HSE06 gives the point defect C_i in Si (charge -1, spin 1/2, about Cs symmetry, nucleus: Si with 1 C at 1.80 Å and 3 Si at 2.33 to 2.44 Å, 3.02 Å from the atom with the most spin) (remark: the isotropic part lacks core polarization) a ²⁹Si a_iso of -69.2 MHz and an anisotropic ²⁹Si hyperfine constant b (A∥ = a + 2b) of -1.26 MHz.
DD-PBE0 on HSE06 geometries gives O_C-v_Si in 4H-SiC (4H polytype, charge -1, spin 1/2, on the hexagonal site of C and the quasi-cubic site of Si, about C1 symmetry, nucleus: Si with 4 C at 1.83 to 1.91 Å, 1.83 Å from the atom with the most spin) (remark: the isotropic part lacks core polarization) a ²⁹Si a_iso of 28.3 MHz and an anisotropic ²⁹Si hyperfine constant b (A∥ = a + 2b) of 0.48 MHz.
PBEsol on HSE06 geometries predicts that the point defect C_i in β-Si3N4 (charge +1, spin 1/2, about C1 symmetry, nucleus: Si with 4 N at 1.70 to 1.73 Å, 2.54 Å from the atom with the most spin) (remark: the isotropic part lacks core polarization) has a ²⁹Si a_iso of -82.2 MHz and an anisotropic ²⁹Si hyperfine constant b (A∥ = a + 2b) of -5.31 MHz.